Computed values

[HSE06 ΔSCF on r2SCAN+rVV10 geometries] β-Si3N4(0001) with 6.0 NH2 and 6.0 NH per nm², F atom (bonded to Si of the surface; accepting an H bond from N) of reacted MoF6 (split into F5H2MoN (with NH2 from the slab, with no bond to the surface) and F (on Si)), coverage 0.67 per nm² (remark: its lab check passed, but had no case like this; other products may be lower): F 1s BE (vs. E_vac of the adsorbate-free surface, one-point calibration to experiment) = 689.64 eV
[r2SCAN ΔSCF on r2SCAN+rVV10 geometries] hydroxylated monoclinic HfO2(-111) surface (2.3 terminal OH/nm², 2.3 bridging OH/nm²), F atom (in F5W; bonded to W, and to Hf of the surface; F-W 2.11 Å, F-surface Hf 2.09 Å) of the adsorbed product of the step O-H* + WF6 → O-WF5* + HF, θ = 0.76 nm⁻² (remark: its lab check passed, but had no case like this; the product may have lower forms): F 1s BE (vs. E_vac of the adsorbate-free surface, one-point calibration to experiment) = 690.30 eV
[PBEsol ΔSCF on r2SCAN+rVV10 geometries] bare Mo(110), F atom (bonded to 3 Mo of the surface; one of 6 alike) of reacted SF6 (split into S (on Mo) and 6 × F (on Mo)), coverage 0.89 per nm² (remark: its lab check passed, but had no case like this; other products may be lower): F 1s XPS peak position on a Fermi-referenced binding-energy scale calibrated with one measured line = 684.73 eV
[HSE06 ΔSCF on r2SCAN+rVV10 geometries] hydroxylated α-cristobalite SiO2(101) (single silanols, 4.9 OH/nm²), F atom (in CF2O; bonded to C; one of 2 alike) of reacted COF2 (turned into CHF2O2 (with OH from the slab, on Si)), θ = 0.61 nm⁻² (remark: its lab check passed, but had no case like this; other products may be lower): F 1s BE (vs. E_vac of the adsorbate-free surface, one-point calibration to experiment) = 692.99 eV
[PBEsol ΔSCF on r2SCAN+rVV10 geometries] Si(100)-(2×1):Cl with Cl–Si–Si–Cl dimers, F atom (bonded to Si of the surface; F-surface Si 1.58 Å; one of 2 alike) of reacted NF3 (split into N (on Si) and 3 × F (on Si)), θ = 0.85 nm⁻² (remark: other products may be lower): F 1s BE (vs. E_vac of the adsorbate-free surface, one-point calibration to experiment) = 691.70 eV
[r2SCAN ΔSCF on r2SCAN+rVV10 geometries] amorphous Al2O3 surface with F at an areal density of 7.2 atoms/nm², F atom (in a molecule with no bond to the surface; bonded to Cl; one of 2 alike) of intact adsorbed ClF3, θ = 0.90 nm⁻² (remark: its lab check passed, but had no case like this; one small patch, and a learned potential made the glass; the surface is metastable, as it has a lower form; partly dissociated, with a bond stretched by over 18%; a bond of the surface opens; less sure, as electrons probably drifted into a level that the hole pulls down): F 1s BE (vs. E_vac of the adsorbate-free surface, one-point calibration to experiment) = 694.02 eV
[PBEsol ΔSCF on r2SCAN+rVV10 geometries] bare Ru(0001), F atom (bonded to 3 Ru of the surface; one of 2 alike) of reacted XeF2 (split into Xe (on Ru) and 2 × F (on Ru)), coverage 0.99 per nm² (remark: its lab check passed, but had no case like this; other products may be lower): F 1s XPS peak position on a Fermi-referenced binding-energy scale calibrated with one measured line = 683.29 eV
[RPBE ΔSCF on r2SCAN+rVV10 geometries] clean RuAl(110) slab, F atom (bonded to Al and Ru of the surface) of adsorbed atomic F, θ = 1.00 nm⁻² (remark: its lab check passed, but had no case like this): F 1s XPS peak position on a Fermi-referenced binding-energy scale calibrated with one measured line = 684.19 eV
[RPBE ΔSCF on r2SCAN+rVV10 geometries] bare TiN(100), F atom (bonded to Ti of the surface; one of 3 alike) of reacted ClF3 (split into Cl (on Ti) and 3 × F (on Ti)), coverage 0.86 per nm² (remark: its lab check passed, but had no case like this; other products may be lower): F 1s XPS peak position on a Fermi-referenced binding-energy scale calibrated with one measured line = 683.87 eV